DFT results

At the r²SCAN shifted to the HSE06 gap level, NaTl2Rh3F12 in R-3m shows a n∞ of 1.79, a high-frequency relative permittivity of 3.20, a refractive index at a wavelength of 589 nm of 1.84, a birefringence Δn at long wavelengths of 0.035, a birefringence (λ = 589 nm) of 0.060 and an Abbe value of 19.
At the r2SCAN meta-GGA level, Zn3(AsO4)2 in P2_1/c shows a 46 component of the elastic stiffness tensor in Voigt notation of 1.1 GPa.
According to r2SCAN meta-GGA, Mg2MoB6 in P6/mmm has an incompressibility of 199 GPa.
According to r2SCAN meta-GGA, MnIr3 in Pmmm has a highest spin moment in any atom-centred sphere of 3.48 μ_B.
At the r2SCAN meta-GGA level, Pd8InP2 in C2/m shows a P 3p PDOS per atom integrated over occupied states of 3.4 and a normalized first moment of the occupied P 3p projected density of states about EF of -5.52 eV.
At the r2SCAN meta-GGA level, Ti2Cu4Zn in Immm shows an absorption cross section per unit volume of a small sphere in water from 400 to 700 nm of 17 μm²/μm³ and an absorption cross section per unit volume of a small sphere in water from 700 to 1350 nm of 4.1 μm²/μm³.
At the r2SCAN meta-GGA level, AgNbF6 in C2/m shows a formation energy relative to the convex hull of 10 meV/atom, a cohesive energy Ec of 4.67 eV atom⁻¹ and a volumetric mass density of 4.02 g/cc.
According to r2SCAN meta-GGA, TiNi in I4/mmm has a Ti 3d PDOS per atom integrated over occupied states of 3.0, a normalized first moment of the occupied Ti 3d projected density of states about EF of -2.16 eV, a Ni 3d PDOS per atom integrated over occupied states of 8.8 and a normalized first moment of the occupied Ni 3d projected density of states about EF of -2.45 eV.